First-principles data

With PBE0, we obtain for tetragonal Ag₂ScGaSe₄ (space group I4̄, tetragonal) (remark: without LO-TO splitting) a top optical phonon of 277 cm⁻¹. Calculations on hexagonal ScPdP (space group P6̄2m, hexagonal) with vdW-DF2 yield a volume of 17.3 Å³ per atom.